free-standing (011)-oriented film of polar orthorhombic HfO2 (Pmn21, 5 cation layers thick), indexed on a 3.4 × 5.1 × 3.8 Å cell, in-plane lattice relaxed, with areas as cut, bare, faces named by its polarization as cut
functional: r2SCAN+rVV10
remark: not checked against measurements; the film left that phase as it relaxed, and what it became depends on the search
mean cation Bader charge in cation layer 1 (counted from the polarization's positive face): 2.62 e
mean cation Bader charge in cation layer 2 (counted from the polarization's positive face): 2.65 e
mean cation Bader charge in cation layer 3 (counted from the polarization's positive face): 2.65 e
mean cation Bader charge in cation layer 4 (counted from the polarization's positive face): 2.65 e
mean cation Bader charge in cation layer 5 (counted from the polarization's positive face): 2.62 e